Calculated properties

Crystal; Symmetry; Theory; Result
CaTl2O2; R-3m; r2SCAN+D3(BJ); "lattice constant a 3.462 Å; lattice constant c 27.53 Å; density 8.385 g/cm³; mean distance to the nearest neighbour 2.449 Å"
Ca2Ge4AsP3; Pm; r2SCAN+rVV10; "lattice constant a 6.646 Å; lattice constant b 3.848 Å; lattice constant c 8.447 Å; density 4.289 g/cm³; mean distance to the nearest neighbour 2.580 Å; β of the conventional cell 105.1 °"